Computed values

RPBE-D3//r2SCAN+rVV10 gives COS on 1 ML H-capped Si(111) (one H atop each top Si) (undissociated, 0.87 molecules/nm²) (remark: not checked against measurements) a binding energy to the surface (negative if bound) of -0.17 eV. RPBE//rev-vdW-DF2 predicts that NO on Cp-precovered Mo(110) (2.3 Cp/nm²) (supercell area of 1.75 nm²) (remark: the same calculation in rev-vdW-DF2 missed its lab check on clean surfaces) has a ΔE_ads (negative for stable adsorption) of -2.88 eV. HSE06-D3//r2SCAN+rVV10 gives SiHCl3 adsorbed on 4H-SiC(0001), with one H on each top Si atom (coverage 1.02 per nm², intact) (remark: not checked against measurements) a binding energy to the surface (negative if bound) of -0.42 eV. r2SCAN+rVV10//rev-vdW-DF2 gives Al/Ru-terminated RuAl(110) with adsorbed CH2CHCHCO (remark: the same calculation in rev-vdW-DF2 missed its lab check; the slab's lower magnetic state isn't used) a ΔE_ads (negative for stable adsorption) of -3.21 eV and a reaction energy to form it from the gases CH4, H2O and H2 of 3.96 eV. RPBE//rev-vdW-DF2 gives Al/Ir-terminated IrAl(110) precovered with 7.8 CH3 per nm², with a further CH3 adsorbed (supercell area of 1.02 nm²) (remark: the same calculation in rev-vdW-DF2 missed its lab check on clean surfaces) a ΔE_ads (negative for stable adsorption) of -0.03 eV and an E_ads − E_ads(clean surface), positive if weaker of 1.54 eV. ωB97M-V//r2SCAN+rVV10 predicts that O2 adsorbed on amorphous Ta2O5 with 4.7 OH per nm² (coverage 0.79 per nm², intact) (remark: not checked against measurements; one small patch, and a learned potential made the glass; the surface is metastable, as it has a lower form) has a binding energy to the surface (negative if bound) of -0.21 eV. HSE06-D3//r2SCAN+rVV10 predicts that Si2H6 on pristine hexagonal wurtzite ZnO(10-10) (undissociated, 0.75 molecules/nm²) (remark: not checked against measurements; at best metastable, as a reacted form is lower in r2SCAN+rVV10) has a binding energy to the surface (negative if bound) of -0.91 eV. rev-vdW-DF2 gives Rh(CH2CHCH2)3 on H-precovered Rh(211) (11.2 H/nm²) (supercell area of 1.78 nm²) (remark: this method missed its lab check on clean surfaces) a ΔE_ads (negative for stable adsorption) of -2.52 eV.